Computed values

According to r²SCAN+U, LiWF$_{5}$ in C2/c has a max. atomic-sphere spin moment m$_{s}$ of 0.91 μ_B, a mean spin splitting ⟨ΔE$_{s}$⟩ of the filled bands (topmost 1 eV) of 0.006 eV, an average spin splitting in the lowest 1 eV of unoccupied states of 0.036 eV and an energy change from the most favourable altermagnetic order to the most favourable competing order of 0.0 meV per magnetic atom.

At the r²SCAN level, Pd$_{5}$AuSi in P4/mmm shows a CIE 1976 lightness of 80, a CIE a* of 2, a yellowness (b*) of 6 and a C* of 6.

At the r²SCAN level, Ba$_{3}$Al$_{2}$N$_{4}$ in C2/c shows a formation energy per atom of -1.0 eV/atom.

At the r²SCAN level, ScCu$_{2}$ in I4/mmm shows an average interband dielectric loss factor ε″ over the 800–2500 nm band of 15.

According to r²SCAN+rVV10, Tl$_{2}$ScGaCl$_{6}$ in R$\bar{3}$ has an energy separation between the two highest valence bands of 0.85 eV.

At the r²SCAN+U+rVV10 level, Tl$_{4}$MnCl$_{6}$ in P4/mnc shows a zz component of the Tl electric-field-gradient tensor in its principal axis system of 5.32 ×10²¹ V/m², an asymmetry parameter of the electric field gradient at Tl of 0.93, a zz component of the Mn electric-field-gradient tensor in its principal axis system of -3.05 ×10²¹ V/m², an asymmetry parameter of the electric field gradient at Mn of 0.00, a magnitude of e²qQ/h at the Mn site of 24.3 MHz and a highest-frequency Mn NQR line of 7.30 MHz.

At the r²SCAN+rVV10 level, Sc4SnTe4 in C2/m (remark: metallic, and in good metals electrons carry most of the heat) shows a K/G of 1.53, a longitudinal speed of sound of 4.08 km/s, a v$_{t}$ of 2.42 km/s, an average sound speed v$_{avg}$ of 2.68 km/s, a Debye temperature θ$_{D}$ of 263 K and a minimum lattice thermal conductivity of 0.54 W/mK.

According to r²SCAN, Mg$_{2}$CuZn$_{2}$ in Cmc2$_{1}$ has an unscreened plasma frequency of 5.71 eV, a root-mean-square Fermi velocity of 9.29 ×10⁵ m/s, an electrical resistivity times electron MFP of 15.2 ×10⁻¹⁶ Ω m², a minimum plasma frequency of 3.82 eV, a plasma frequency along the direction where it is highest of 7.36 eV and a resistivity scaling figure of merit ρλ for the best axis of 9.71 ×10⁻¹⁶ Ω m².

According to r²SCAN, Sr4Sb6O19 in I23 has a bandgap (r2SCAN, SOC not included) of 2.46 eV.

At the r²SCAN+rVV10 level, Pb(AsF$_{6}$)F in P$\bar{1}$ shows a mean Bader atomic volume of lead of 20.7 Å^3, a mean Bader atomic volume of arsenic of 5.0 Å^3 and a mean Bader atomic volume of fluorine of 12.6 Å^3.

According to HSE, NiPt$_{3}$ in Pmmn has a computed energy band gap of 0.0 eV.

At the r²SCAN+U+rVV10 level, MnGa2Br6Cl2 in C2/m shows a shortest Ga–Cl distance of 2.22 angstrom, a shortest Ga–Br distance of 2.28 angstrom and a shortest Mn–Cl distance of 2.58 angstrom.

According to r²SCAN, MgGa$_{2}$P$_{2}$ in P6$_{3}$/mmc has a shortest Ga–P distance of 2.40 angstrom and a shortest Mg–P distance of 2.74 angstrom.

At the r²SCAN level, CaCu$_{2}$Ge$_{2}$ in I4/mmm shows a CIE 1976 lightness of 67, a CIE a* of 3, a yellowness (b*) of -5 and a C* of 6.

According to r²SCAN+rVV10 shifted to the HSE06 gap, Li2Ca2BiSb in P-6m2 has a refractive index for 589 nm light polarised normal to the c axis of 3.75 and a RI at 589 nm (along c) of 4.00.

At the r²SCAN level, LaCo2SiC in Cmcm shows a Bader partial charge averaged over La sites of 1.60 e, a Bader partial charge averaged over Co sites of -0.09 e, a Bader partial charge averaged over Si sites of -0.27 e and a Bader partial charge averaged over C sites of -1.14 e.